Computed values

* orthorhombic Mn3Pd7 (Cmmm, orthorhombic), (511) facet: r2SCAN electron work function 4.69 eV
* tetragonal ZnBeO2 (I-42d, tetragonal): HSE06 theoretical E_g (direct) 4.62 eV
* monoclinic InSb2Se3 (C2/m, monoclinic): r²SCAN+rVV10 V/N 28.9 Å³/atom
* trigonal Bi2Ge2Se5 (P-3m1, trigonal): r2SCAN VB1–VB2 splitting at the VBM 0.76 eV
* tetragonal Fe4Al3Ge (P4/mmm, tetragonal), (104) facet: r2SCAN surface energy γ 1.54 J/m^2
* monoclinic ditellurium pentoxide (P21, monoclinic), N substitutional on O: r²SCAN, against HSE06's band edges position of the defect's donor level below E_CBM 1.49 eV, acceptor transition level relative to the valence band maximum 2.75 eV, depth of the deepest CTL from the closest band edge 1.49 eV, defect luminescence band maximum 1.84 eV, classical barrier for nonradiative carrier capture 0.93 eV
* triclinic PdIn7Se20 (P1, triclinic): r²SCAN+rVV10 net magnetic moment μ 0.00 μ_B/atom
* orthorhombic KPd5As3 (Cmcm, orthorhombic): r2SCAN net magnetic moment μ 0.00 μ_B/atom
* half-Heusler YNiBi: r2SCAN bulk elastic modulus 88 GPa
* monoclinic calcium selenite (P21/c, monoclinic), (100) facet: r²SCAN+rVV10 semi-local DFT electron affinity (EA) 1.52 eV, IE (semilocal DFT) 6.29 eV
* tetragonal CuCd2GaTe4 (I-42m, tetragonal): r2SCAN calculated density 5.80 g cm⁻³, energy above the lowest-energy combination of other phases 25 meV per atom, cohesive energy 2.68 eV/atom
* trigonal ThAl4C4 (P-3m1, trigonal): r2SCAN V/N 13.2 Å³/atom
* orthorhombic Ba3BiAs4 (Immm, orthorhombic), (012) facet: r²SCAN+rVV10 VBM depth below vacuum 3.42 eV
* Hf3SnO8 (P2): DD-RSH-CAM with spin-orbit coupling theoretical bandgap energy 6.81 eV
* LiPd2Tl (I4/mmm): r²SCAN with the RPA's correction RPA-corrected mean E_vac for a set of vacancies 1.21 eV
* rhombohedral RbSmO2 (R-3m, rhombohedral): r2SCAN hydrogenic donor binding energy 59.12 meV, donor Bohr radius 7.9 angstrom, total (electronic + ionic) dielectric constant ε_0 for screening of a point charge 15.6